Calculated properties

compound  system  functional  remark  result
Ru adatom layer on RuAl(110) terminated by both Al and Ru atoms  supercell area of 1.01 nm²  optB88-vdW//rev-vdW-DF2  not checked against measurements  E$_{f}$ per adsorbate at 1.0 nm⁻² (average, referenced to bulk Ru) 1.46 eV; E$_{f}$ per adsorbate at 15.8 nm⁻² (average, referenced to bulk Ru) 0.45 eV; E$_{f}$ per adsorbate at 16.8 nm⁻² (average, referenced to bulk Ru) 0.46 eV
Cp/Ir(100)  supercell area of 1.86 nm²  rev-vdW-DF2  not checked against measurements  integral formation energy per adsorbate at 0.5 nm⁻², CH$_{4}$(g)/H$_{2}$(g) references 2.85 eV; integral formation energy per adsorbate at 1.1 nm⁻², CH$_{4}$(g)/H$_{2}$(g) references 2.90 eV; integral formation energy per adsorbate at 1.6 nm⁻², CH$_{4}$(g)/H$_{2}$(g) references 2.95 eV; integral formation energy per adsorbate at 2.1 nm⁻², CH$_{4}$(g)/H$_{2}$(g) references 2.99 eV; integral formation energy per adsorbate at 2.7 nm⁻², CH$_{4}$(g)/H$_{2}$(g) references 3.05 eV; integral formation energy per adsorbate at 3.2 nm⁻², CH$_{4}$(g)/H$_{2}$(g) references 3.55 eV
adlayer of Me-amd on Al/Cu-terminated θ-CuAl2(101)  1.88 nm² cell, Me-amd: N,N'-dimethylacetamidinate  RPBE//rev-vdW-DF2  not checked against measurements; the surface itself rearranges; may be far too high, as forms that rebuild the surface were set aside  average formation energy per adsorbate at a coverage of 4.8 nm⁻², relative to gas-phase CH$_{4}$, NH$_{3}$ and H$_{2}$ 6.79 eV
F-covered NiAl(100) surface with Al termination (atomic F adlayer)  supercell area of 1.0 nm²  r2SCAN+rVV10//rev-vdW-DF2  not checked against measurements; may be far too high, as forms that rebuild the surface were set aside  average formation energy per adsorbate with respect to F$_{2}$ gas, 20.1 adsorbates/nm² -4.62 eV
adsorbed NH$_{2}$ on the Si/Ti-terminated (0001) surface of Ti$_{5}$Si$_{3}$  supercell area of 1.44 nm²  optB88-vdW//rev-vdW-DF2  not checked against measurements  integral formation energy per adsorbate at 11.1 nm⁻², NH$_{3}$(g)/H$_{2}$(g) references -0.52 eV
acac/Rh(100)  1.82 nm² cell, acac: acetylacetonate  optB88-vdW//rev-vdW-DF2  not checked against measurements  average formation energy per adsorbate at a coverage of 3.9 nm⁻², relative to gas-phase CH$_{4}$, H$_{2}$O and H$_{2}$ 4.34 eV; average formation energy per adsorbate at a coverage of 4.4 nm⁻², relative to gas-phase CH$_{4}$, H$_{2}$O and H$_{2}$ 4.62 eV; average formation energy per adsorbate at a coverage of 5.0 nm⁻², relative to gas-phase CH$_{4}$, H$_{2}$O and H$_{2}$ 4.82 eV
layer of adsorbed NH$_{2}$ on Al-terminated D0₂₃-ZrAl$_{3}$(110)  supercell area of 1.47 nm²  optB88-vdW//rev-vdW-DF2  not checked against measurements  integral formation energy per adsorbate at 0.7 nm⁻², NH$_{3}$(g)/H$_{2}$(g) references -1.56 eV; integral formation energy per adsorbate at 2.0 nm⁻², NH$_{3}$(g)/H$_{2}$(g) references -1.53 eV; integral formation energy per adsorbate at 4.1 nm⁻², NH$_{3}$(g)/H$_{2}$(g) references -1.23 eV; integral formation energy per adsorbate at 6.1 nm⁻², NH$_{3}$(g)/H$_{2}$(g) references -1.07 eV
adlayer of CuCp on Al/Cu-terminated η2-CuAl(001) (axes b < c < a)  supercell area of 1.48 nm²  rev-vdW-DF2  not checked against measurements  E$_{form}$ per adsorbate (mean, 4.7 nm⁻², reference states Cu(s), CH$_{4}$(g), H$_{2}$(g)) 5.79 eV